Crystal; Space group; System; Functional; Length of lattice vector a [angstrom]; Unit-cell parameter c [angstrom]; Average distance from the dopant site to its 6 nearest neighbors [angstrom]; Change in average atomic volume [%]
ZrNbC₂; P4/mmm; Zr-site Pb (Pb_Zr), 1 out of 8; PBE; 3.262; 4.612; 2.373; 1.486